compound, theory, E − E_initial [eV]
"HfO2: monoclinic HfO2 with 2 F and 1 N added, and 2 O removed, in charge state −1, structure 0c27d1", PBEsol, -1.02
"Si: the Si(001) surface with 1 Cl and 2 Ge added, structure c32b8b", DFT-r2SCAN, -1.19